DFT results

## Pd2B (Pnnm), -2.4% strain applied along the [010] axis
DFT (r2SCAN) results
distance from boron to the furthest atom in its first coordination sphere: 2.127 Å
average transverse strain: 1.138 %